Calculated properties

Compound & Space group & Case & Theory & Remark & Result \\
\hline
monoclinic HfO2 & P21/c & barium–vacancy defect pair (Ba_Hf–Vac_O), energetically preferred configuration in each charge state & DD-r²SCAN & not checked against measurements & E(-1/-2) - E_VBM 5.73 eV; dε(-1/-2)/dP, referenced to the VBM 22 meV/GPa; d[EC − ε(-1/-2)]/dP -14 meV/GPa \\
ZB GaAs & - & tantalum-on-gallium substitution (Ta_Ga), charge +2, atom: As with 1 Ta at 2.47 Å and 3 Ga at 2.53 Å, 2.5 Å from the defect & DFT (r2SCAN) & - & As Bader charge q (ground state) -0.81 e; change in As Bader charge relative to the perfect crystal -0.14 e \\
a regular Hf-O bond near the interface of orthorhombic Hf0.5Zr0.5O2(100) on amorphous Al2O3 & - & 0.0 Å into the amorphous Al2O3 from interface 1, total charge 0, reaction: among the atoms of Hf-O + H2, a step that breaks Hf-O and H-H and forms Zr-H, Al-H and O-H & DFT (r2SCAN) & one path at one site in one model; a more direct path may be much lower; more than one step, with one saddle converged; not checked against measurements & ΔETS vs. neutral site + H2(g) 2.27 eV \\
rhombohedral LaAlO3 & R-3c & interstitial W & DFT (r2SCAN) & the guest may have taken a host atom's site & Bader charge on W for defect charge state q = +6 3.13 e; Bader charge on W for defect charge state q = +5 2.81 e \\
W-site V in amorphous W2C & - & site-averaged & RPBE on r²SCAN geometries & not checked against measurements; a learned potential made the glass; sites were chosen for an easy hop of the host's atom & binding energy to a neighboring W vacancy (positive = attractive) -0.12 eV; hopping barrier to a neighbouring vacant W site 0.65 eV; activation energy of the vacancy hop relative to that of W itself (difference in barriers minus vacancy binding) -0.04 eV \\
reaction HCOOH* → HCO* + OH* on Rh(111) precovered with 1.9 (MeCp) per nm² & - & cell cross-section 1.57 nm^2 & RPBE//rev-vdW-DF2 & - & reverse activation barrier from the separately adsorbed products 0.42 eV \\
β-Si3N4 & P63/m & B on Si's site next to Hf on Si's site, in its lowest form at each charge & hybrid DFT (HSE06) & the supercell may bias an open shell's anisotropy; not checked against measurements & slope of the defect formation energy versus biaxial strain in the (001) plane (tensile positive) for charge state 0 -133 meV/%; dE_f/dε for uniaxial stress ∥ [100] (ε > 0 in tension, q = 0, min. over orientations) -134 meV/%; strain derivative of the defect formation energy for uniaxial stress along [100] (tensile strain positive), charge state 0, maximum over defect orientations 18 meV/% \\
polar Pca2₁ Hf0.25Zr0.75O2 containing Ba on 3.12% of cation sites together with compensating O-site vacancies on 1.56% of O sites & - & cell and ions relaxed to zero stress, single Zr24Hf7BaO63 SQS cell & r²SCAN+rVV10 & - & direction-averaged clamped-strain static permittivity 24.4; ε11^S (static, a = long axis) 21.3; clamped static relative permittivity along b 25.5; polar-axis (c) static dielectric constant, strain-clamped 26.4 \\
gaseous IrMeF & - & name: fluoro(methyl)iridium & binary-encounter-Bethe (BEB) theory on Hartree-Fock orbitals with an ωB97M-V threshold & not checked against measurements; a ground state's spin is unsure & total electron-impact ionization cross section Q_ion(10 eV) 0.0451 Å²; total electron-impact ionization cross section Q_ion(12 eV) 0.371 Å²; total electron-impact ionization cross section Q_ion(15 eV) 1.29 Å² \\
amorphous indium-gallium oxide (2:1 In:Ga) & - & In atom (bonded to 6 O; 3.34 Å from the defect) at an O vacancy (charge 0; the missing O was bonded to 3 In; nearest metals In at 1.6 Å, In at 1.9 Å, In at 2.3 Å, In at 3.3 Å and In at 3.5 Å) & DFT (r2SCAN) & not checked against measurements; a learned potential made the glass; with the core hole its sign may differ & initial-state In 1s core-level shift (CLS) from the mean In binding energy in the defect-free film -0.03 eV; In 1s BE shift (initial state only, same atom, defective minus pristine) -0.01 eV \\
Sb2Te3 & - & recoiling Te atom, tetradymite structure, bonded to 3 Sb, 140-atom cell at 0 K, at r2SCAN+rVV10's lattice, kicked about 3° off [000-1], 121° from pointing at a bonded neighbour, on a line that passes 2.2 Å from the Sb atom 4.8 Å ahead & r²SCAN molecular dynamics & not checked against measurements & excess energy of the relaxed damaged cell over the undamaged cell following a recoil of 10.9 eV 2.65 eV; excess energy of the relaxed damaged cell over the undamaged cell following a recoil of 11.9 eV 4.72 eV \\
amorphous Ga-Zn oxide (Ga:Zn = 2:1) & - & H atom (neighbours Ga at 1.63 Å (which has 4 O), Zn at 1.75 Å (3 O); nearest O at 2.62 and 2.68 Å) at an O vacancy holding one H (charge -1; as H on metal; the missing O was bonded to 2 Ga and 1 Zn; nearest metals Ga at 1.6 Å, Zn at 1.8 Å, Ga at 3.1 Å, Zn at 3.4 Å and Ga at 3.5 Å) & DFT (r2SCAN) & such values missed their lab check, which had only other elements; a learned potential made the glass; metals trap two of the electrons & ²H quadrupolar coupling constant (C_Q) 0.077 MHz; EFG tensor asymmetry 0.25 \\